Simulation summary

Within r2SCAN, S on O's site next to Sr on Hf's site in monoclinic HfO2 (P21/c) (charge +4, at a 3-fold site of O, C1 symmetry, local vibrational mode: the 3rd highest of 3, mainly a stretch of O-S) (remark: its lab check passed, but had no case like this; may lie within the host's longitudinal optical band) is found to have a harm. freq. of 869 cm⁻¹, a harmonic vibrational wavenumber after ³²S → ³⁴S isotopic substitution at the S atom of the defect of 861 cm⁻¹ and an ω_harm (¹⁶O→¹⁸O, one O at 1.56 Å from defect S) of 843 cm⁻¹.
Within r2SCAN, a Zn atom (bonded to 4 O; 2.81 Å from the defect) at an O vacancy holding two H (charge +2; as one H on metal and a hydroxyl; the missing O was bonded to 1 Ga and 2 Zn; nearest metals Ga at 1.8 Å, Zn at 2.5 Å, Zn at 2.8 Å, In at 3.1 Å and Ga at 3.7 Å) in reduced-density amorphous InGaZnO4 (ρ = 4.75 g cm⁻³) (remark: such values missed their lab check; a learned potential made the glass) is found to have an electric quadrupole interaction constant C_Q(⁶⁷Zn) of 25.4 MHz and a quadrupolar asymmetry parameter η_Q of 0.59.
Within r²SCAN+rVV10, the reaction Ru(dmpd)2 → C14H21Ru* + H* (by C-H scission; Ru(dmpd)2 = bis(2,4-dimethylpentadienyl)ruthenium) on bare ruthenium(0001) (A = 1.01 nm² per cell) (remark: this method missed its lab check on barriers; crowded by its periodic images) is found to have a transition-state energy relative to the separated reactants of -3.65 eV.
1-hexyne adsorbed on methylated amorphous SiO2 (a model of SiOCH), with 2.8 Si-CH3 and 1.4 OH per nm² (1.45 nm² cell) was studied in transition-state theory on rev-vdW-DF2//r²SCAN+rVV10 (remark: not checked against measurements; one patch of a glass that a learned potential made; the slab may have a lower form), where its Arrhenius desorption activation energy of the intact molecule at 250 °C equals 0.62 eV, its log10(k_des/s⁻¹) for molecular desorption at 150 °C equals 9.7, its log10(k_des/s⁻¹) for molecular desorption at 250 °C equals 11.2, its log10(k_des/s⁻¹) for molecular desorption at 350 °C equals 12.1 and its log10(k_des/s⁻¹) for molecular desorption at 450 °C equals 12.8.
The reaction SiMe3(NHSiMe3) → hmds* + H* (by N-H scission; SiMe3(NHSiMe3) = hexamethyldisilazane) on bare molybdenum(110) (A = 1.12 nm² per cell) was studied in rev-vdW-DF2//r²SCAN+rVV10 (remark: not checked against measurements), where its reaction energy to the adsorbed products, relative to the separated reactants equals -1.35 eV.
Within r2SCAN, Cl interstitial at the interstitial-type Frank partial dislocation in Si (Fd-3m) (Burgers vector 1/3⟨111⟩, line along ⟨110⟩, fault plane (111), core structure: 5/7 ring, with every atom fourfold, one defect per 15.4 Å of line) (remark: this method missed its lab check) is found to have a binding energy to the dislocation (positive = attractive) at a Fermi level 0.16 eV above the VBM of 2.17 eV and a binding energy to the dislocation (positive = attractive) at a Fermi level 0.42 eV above the VBM of 2.17 eV.